compound; symmetry; case; theory; remark; surface energy per unit area [J/m^2]; measured
TaWMo2Si8(010) surface; Cmm2; 7.9 Å film; revPBE; doubtful: it includes the strain energy of another functional's geometry; 2.2; -
zinc-blende CdSe; F-43m; (110) surface, 11.0 Å film; WC; doubtful: it includes the strain energy of another functional's geometry; 0.4; -
WMo2Si6(001) surface; C222; 6.6 Å film; PET-MAD-S 1.6 (machine-learned potential); -; 1.9; -
Mg2ZnO3(001) surface; I4/mmm; 12.7 Å film; GGA-PBEsol; -; 1.0; -
4H-Ag(0001) surface; P63/mmc; 4.7 Å film; PW91; doubtful: it includes the strain energy of another functional's geometry; 0.7; Ag (Fm-3m): mean surface energy 1.13 J/m²
HfTi2N2O(110) surface; I4mm; 6.5 Å film; SevenNet-0 (machine-learned potential); -; 1.2; -
rocksalt BaO(001) surface; -; 8.4 Å film; PET-MAD-S 1.6 (machine-learned potential); -; 0.5; -
L12 Fe3Pd(111) surface; Pm-3m; 8.6 Å film; revPBE; doubtful: it includes the strain energy of another functional's geometry; 1.7; -